First-principles data

Within HSE06, ordered AgGaTe$_{0.25}$S$_{0.25}$Se$_{1.5}$ (P1) (remark: doubtful: it includes the strain energy of another functional's geometry) is found to have a mixing enthalpy with respect to P1 Ag$_2$Ga$_2$SSe$_3$ and P1 Ag$_2$Ga$_2$TeSe$_3$ of -23.93 meV per atom.